Simulation summary

| compound | symmetry | case | method | remark | result |
|---|---|---|---|---|---|
| PtSSe | C2/m | ultrathin sheet, layer number N = 1 | HSE06+D3 | - | cleaving energy 0.3 J/m2 |
| In7HgP4As4 | P1 | well-separated dopants | DFT-r2SCAN | - | calculated largest gap near E_F 0.337 eV; calculated energy gap between occupied and unoccupied states 0.000 eV |
| MgFeCr3AlO8 | R3m | neutral missing Cr atom, 28-atom host supercell, chemical potentials taken from the elemental phases | DFT-PBEsol | not the ground state | defect formation energy 3.1 eV |
| AlB6P5As2 | Cm | - | DFT-r2SCAN | - | a 5.693 Å; b lattice parameter 3.287 Å; unit cell dimension c 19.77 Å |
| Zr13V2Ni12Al3 | Pm | well-separated dopants | SevenNet-0 (machine-learned potential) | - | pair interaction energy (negative = attractive) 0.523 eV |
| CsOsNO3 | Pnma | (010) surface, 3.6 Å film | HISS+SOC | - | ionization potential 8.3 eV |
| cubic pyrochlore Ca2Nb2O7 | - | substitutional C on the O site (next to 4 Ca), 1 of 28 replaced | DFT-PBEsol | - | energy of substitution 9.3 eV |
| In4Se3S | R3m | substitutional Pb on the In site (site 1 of 4), 1 of 16 replaced | r2SCAN+D3(BJ) | - | a 4.006 Å; unit cell dimension c 50.30 Å; average distance from the dopant site to its 4 nearest neighbors 2.850 Å; lattice volume change on a per-atom basis 1.378 % |